DFT results

Within MACE-MPA-0+D3(BJ) (machine-learned potential), YSc3AlN5 in R3m, #160 is found to have a compression modulus of 205 GPa.